Calculated properties

VCoNi5 in Cm was studied in r2SCAN meta-GGA, where its energy relative to the most stable decomposition products equals 48 meV atom⁻¹, its cohesive energy (E_coh) equals 4.75 eV atom⁻¹ and its DOS at the Fermi level equals 0.83 per eV per atom.

Fe5Ti3O12 in P1, No. 1 was studied in r²SCAN+U, where its energy relative to the most stable decomposition products equals 17 meV atom⁻¹.

Within r²SCAN+rVV10, Cs2RbAuGe4 in Pmmn, No. 59 is found to have an energy relative to the most stable decomposition products of 7 meV atom⁻¹.

Within r²SCAN+rVV10, Nb9Se in C2/m is found to have an energy relative to the most stable decomposition products of 37 meV atom⁻¹ and a DOS at the Fermi level of 0.81 per eV per atom.